Simulation summary

r2SCAN with spin–orbit coupling gives Rb3NaAg2Bi2 in Pm a spin-orbit-induced spin splitting in the valence band of 55 meV, a conduction-band spin splitting Δ_c of 13 meV and a conduction-band spin-splitting coefficient α of 0.63 eV Å. r2SCAN with spin–orbit coupling gives C3H8MgN2O6 in P212121 a spin-orbit-induced spin splitting in the valence band of 0.00 meV and a conduction-band spin splitting Δ_c of 0.00 meV. r2SCAN with spin–orbit coupling predicts that K₄BiIn₃O₈ in R3̄m has a spin-orbit-induced spin splitting in the valence band of 0.00 meV, a valence-band spin-splitting constant of 0.00 eV Å, a conduction-band spin splitting Δ_c of 0.00 meV and a conduction-band spin-splitting coefficient α of 0.00 eV Å. r2SCAN with spin–orbit coupling predicts that Ba3Se2Br2 in C2/m has a spin-orbit-induced spin splitting in the valence band of 0.00 meV, a valence-band spin-splitting constant of 0.00 eV Å, a conduction-band spin splitting Δ_c of 0.00 meV and a conduction-band spin-splitting coefficient α of 0.00 eV Å. r2SCAN with spin–orbit coupling gives C18H14F2N2Si in P-1 a spin-orbit-induced spin splitting in the valence band of 0.00 meV, a valence-band spin-splitting constant of 0.00 eV Å, a conduction-band spin splitting Δ_c of 0.00 meV and a conduction-band spin-splitting coefficient α of 0.00 eV Å. r2SCAN with spin–orbit coupling predicts that CsK(SH)₂ in Pm has a spin-orbit-induced spin splitting in the valence band of 0.00 meV, a valence-band spin-splitting constant of 0.12 eV Å and a conduction-band spin splitting Δ_c of 0.00 meV. r2SCAN with spin–orbit coupling predicts that Na₃Bi₂SbS₆ in C2/m has a spin-orbit-induced spin splitting in the valence band of 0.00 meV, a valence-band spin-splitting constant of 0.00 eV Å, a conduction-band spin splitting Δ_c of 0.00 meV and a conduction-band spin-splitting coefficient α of 0.00 eV Å. r2SCAN with spin–orbit coupling gives C₁₂H₁₃N₇O₃ in P1̄ a spin-orbit-induced spin splitting in the valence band of 0.00 meV, a valence-band spin-splitting constant of 0.00 eV Å, a conduction-band spin splitting Δ_c of 0.00 meV and a conduction-band spin-splitting coefficient α of 0.00 eV Å. r2SCAN with spin–orbit coupling gives α-CdSO4 in Pmn21 a spin-orbit-induced spin splitting in the valence band of 0.00 meV and a conduction-band spin splitting Δ_c of 0.00 meV. r2SCAN with spin–orbit coupling predicts that Rb₂NaTlP₂ in Ibam has a spin-orbit-induced spin splitting in the valence band of 0.00 meV, a valence-band spin-splitting constant of 0.00 eV Å, a conduction-band spin splitting Δ_c of 0.00 meV and a conduction-band spin-splitting coefficient α of 0.00 eV Å. r2SCAN with spin–orbit coupling predicts that KCaIrH₆ in F4̄3m has a spin-orbit-induced spin splitting in the valence band of 56 meV, a conduction-band spin splitting Δ_c of 0.00 meV and a conduction-band spin-splitting coefficient α of 0.11 eV Å. r2SCAN with spin–orbit coupling gives K₃IrO₃ in P6₃/mmc a spin-orbit-induced spin splitting in the valence band of 0.00 meV, a valence-band spin-splitting constant of 0.00 eV Å, a conduction-band spin splitting Δ_c of 0.00 meV and a conduction-band spin-splitting coefficient α of 0.00 eV Å. r2SCAN with spin–orbit coupling predicts that BaAu₂O₂ in I4₁/amd has a spin-orbit-induced spin splitting in the valence band of 0.00 meV, a valence-band spin-splitting constant of 0.00 eV Å, a conduction-band spin splitting Δ_c of 0.00 meV and a conduction-band spin-splitting coefficient α of 0.00 eV Å. r2SCAN with spin–orbit coupling gives KPbBrF2 in Cmcm a spin-orbit-induced spin splitting in the valence band of 0.00 meV, a valence-band spin-splitting constant of 0.00 eV Å, a conduction-band spin splitting Δ_c of 0.00 meV and a conduction-band spin-splitting coefficient α of 0.00 eV Å. r2SCAN with spin–orbit coupling gives CaB₂O₄(I) a spin-orbit-induced spin splitting in the valence band of 0.00 meV, a valence-band spin-splitting constant of 0.00 eV Å, a conduction-band spin splitting Δ_c of 0.00 meV and a conduction-band spin-splitting coefficient α of 0.00 eV Å. r2SCAN with spin–orbit coupling predicts that RbMgScO₃ in Cmcm has a spin-orbit-induced spin splitting in the valence band of 0.00 meV, a valence-band spin-splitting constant of 0.00 eV Å, a conduction-band spin splitting Δ_c of 0.00 meV and a conduction-band spin-splitting coefficient α of 0.00 eV Å. r2SCAN with spin–orbit coupling predicts that TlAlMo₂O₈ in P3̄m1 has a spin-orbit-induced spin splitting in the valence band of 0.00 meV, a valence-band spin-splitting constant of 0.00 eV Å, a conduction-band spin splitting Δ_c of 0.00 meV and a conduction-band spin-splitting coefficient α of 0.00 eV Å. r2SCAN with spin–orbit coupling predicts that SrTeS₂ in C2/c has a spin-orbit-induced spin splitting in the valence band of 0.00 meV, a valence-band spin-splitting constant of 0.00 eV Å, a conduction-band spin splitting Δ_c of 0.00 meV and a conduction-band spin-splitting coefficient α of 0.00 eV Å. r2SCAN with spin–orbit coupling gives ZnIn₂SnCl₆ in P1 a spin-orbit-induced spin splitting in the valence band of 14 meV and a conduction-band spin splitting Δ_c of 140 meV. r2SCAN with spin–orbit coupling predicts that C₁₆H₁₅BrN₂S₂ in P1̄ has a spin-orbit-induced spin splitting in the valence band of 0.00 meV, a valence-band spin-splitting constant of 0.00 eV Å, a conduction-band spin splitting Δ_c of 0.00 meV and a conduction-band spin-splitting coefficient α of 0.00 eV Å. r2SCAN with spin–orbit coupling predicts that C8H4FN3O3 in P-1 has a spin-orbit-induced spin splitting in the valence band of 0.00 meV, a valence-band spin-splitting constant of 0.00 eV Å, a conduction-band spin splitting Δ_c of 0.00 meV and a conduction-band spin-splitting coefficient α of 0.00 eV Å. r2SCAN with spin–orbit coupling predicts that Ca₂AgTaO₆ in P2₁/m has a spin-orbit-induced spin splitting in the valence band of 0.00 meV, a valence-band spin-splitting constant of 0.00 eV Å, a conduction-band spin splitting Δ_c of 0.00 meV and a conduction-band spin-splitting coefficient α of 0.00 eV Å. r2SCAN with spin–orbit coupling predicts that Rb2ZrSi2O7 in P21/m has a spin-orbit-induced spin splitting in the valence band of 0.00 meV, a valence-band spin-splitting constant of 0.00 eV Å, a conduction-band spin splitting Δ_c of 0.00 meV and a conduction-band spin-splitting coefficient α of 0.00 eV Å. r2SCAN with spin–orbit coupling gives CsNO₃ in Pmmn a spin-orbit-induced spin splitting in the valence band of 0.00 meV, a valence-band spin-splitting constant of 0.00 eV Å, a conduction-band spin splitting Δ_c of 0.00 meV and a conduction-band spin-splitting coefficient α of 0.00 eV Å. r2SCAN with spin–orbit coupling gives PbHBrF₂ in P2₁/m a spin-orbit-induced spin splitting in the valence band of 0.00 meV, a valence-band spin-splitting constant of 0.00 eV Å, a conduction-band spin splitting Δ_c of 0.00 meV and a conduction-band spin-splitting coefficient α of 0.00 eV Å. r2SCAN with spin–orbit coupling predicts that LaIO5 in C2/c has a spin-orbit-induced spin splitting in the valence band of 0.00 meV, a valence-band spin-splitting constant of 0.00 eV Å, a conduction-band spin splitting Δ_c of 0.00 meV and a conduction-band spin-splitting coefficient α of 0.00 eV Å. r2SCAN with spin–orbit coupling predicts that CsClF₆ in R3̄m has a spin-orbit-induced spin splitting in the valence band of 0.00 meV, a valence-band spin-splitting constant of 0.00 eV Å, a conduction-band spin splitting Δ_c of 0.00 meV and a conduction-band spin-splitting coefficient α of 0.00 eV Å. r2SCAN with spin–orbit coupling gives FrLiMgS2 in I-4m2 a spin-orbit-induced spin splitting in the valence band of 53 meV, a valence-band spin-splitting constant of 0.20 eV Å and a conduction-band spin splitting Δ_c of 0.00 meV. r2SCAN with spin–orbit coupling predicts that YO(OH) in P21/m has a spin-orbit-induced spin splitting in the valence band of 0.00 meV, a valence-band spin-splitting constant of 0.00 eV Å, a conduction-band spin splitting Δ_c of 0.00 meV and a conduction-band spin-splitting coefficient α of 0.00 eV Å. r2SCAN with spin–orbit coupling gives K₂CaH₄ in I4/mmm a spin-orbit-induced spin splitting in the valence band of 0.00 meV, a valence-band spin-splitting constant of 0.00 eV Å, a conduction-band spin splitting Δ_c of 0.00 meV and a conduction-band spin-splitting coefficient α of 0.00 eV Å. r2SCAN with spin–orbit coupling predicts that Na₂HgSnSe₄ in I4̄ has a spin-orbit-induced spin splitting in the valence band of 6 meV, a valence-band spin-splitting constant of 0.16 eV Å and a conduction-band spin splitting Δ_c of 0.00 meV. r2SCAN with spin–orbit coupling predicts that YBiGeO₅ in Pbca has a spin-orbit-induced spin splitting in the valence band of 0.00 meV, a valence-band spin-splitting constant of 0.00 eV Å, a conduction-band spin splitting Δ_c of 0.00 meV and a conduction-band spin-splitting coefficient α of 0.00 eV Å.